Simulation summary

Formula	Case	Theory	Result
Si(100)-(2×1), with one H on each dimer atom	reaction Si-H* + Ti(NMe2)4 → Si-NMe2* + TiH(NMe2)3 (ligand's swap with surface hydrogen), 1.18 nm² cell	r2SCAN+rVV10	final length of the Si-N bond formed in the reaction 1.73 angstrom
AlN(10-10) with Al-NH<sub>2</sub> and N-H surface groups, one on each top Al and N atom	reaction N-H* + SiCl4 → N-SiCl3* + HCl (first ligand exchange), 0.93 nm² slab cell	r2SCAN+rVV10	Si–N distance for the bond formed in the reaction, in the product 1.71 angstrom